DFT results

Calculations on PbFeCu (P4/nmm) with HSE (remark: doubtful: it includes the strain energy of another functional's geometry) yield a heat of formation of 0.2 eV atom⁻¹.